Computed values

Q: What does GGA-PBE give for B-Nb2O5 (space group No. 15)?
A: The average electron effective mass is 1.18 m0.
Measurements on Nb2O5 (α) find an electron mass of 4 m_e (oxygen-deficient, n-type, Seebeck effect).